Simulation summary

r2SCAN+rVV10 run on tetragonal (P42/nmc) Hf0.5Zr0.5O2 with Sc on 6.25% of the cation sites, compensating vacancies on 1.56% of the O sites and uncompensated vacancies on 1.56% of the O sites, stress-free, one quasi-random Hf15Zr15Sc2O62 cell finished: volume/cation = 33.14 Å3